Calculated properties

r2SCAN meta-GGA run on ZnSe, Se-site Si finished: silicon Bader net charge at a total defect charge of +4 = 0.90 e, silicon Bader net charge at a total defect charge of +2 = 0.43 e, silicon Bader net charge at a total defect charge of -2 = -0.20 e